Computed values

Formula, Functional, Remark, Electronic contribution to the reaction energy [eV], "Gibbs reaction energy at 200 °C, all gases at 1 bar each [eV]", "Gibbs reaction energy at 300 °C, all gases at 1 bar each [eV]", "Gibbs reaction energy at 400 °C, all gases at 1 bar each [eV]"
reaction Mo(CH2CHCH2)Cp(CO)2(g) + 8 HCOOH(g) → Mo(s) + 18 CO(g) + 13 H2(g), rev-vdW-DF2, "this method missed its lab check, putting depositions too far uphill", 21.29, 3.18, 0.13, -2.93
the reaction Ru(C2H5)Cp(CO)2(g) + 2 HCHO(g) → Ru(s) + 7/2 C2H2(g) + 4 CO(g) + 7/2 H2(g), r2SCAN+rVV10//rev-vdW-DF2, "this method missed its lab check, putting depositions too far uphill", 11.71, 5.13, 3.98, 2.83